CaMoO4 in I41/a, at 16 GPa | r2SCAN | G_Hill 39.40 GPa | isotropic Young's modulus in the Voigt–Reuss–Hill (VRH) scheme 109.0 GPa | elastic stiffness coefficient c11 252.2 GPa | elastic stiffness coefficient c12 145.8 GPa | elastic stiffness coefficient c13 100.1 GPa; vs measured: CaMoO4 (I41/a) at ambient pressure: shear modulus = 39.84 GPa (293 K, Hill average from single-crystal elastic constants), Young's modulus = 103 GPa, C11 = 144.7 GPa (single crystal), C13 = 44.6 GPa (single crystal); CaMoO4 (tetragonal, I41/a) at ambient pressure: C12 = 66.4 GPa (single crystal, 298 K)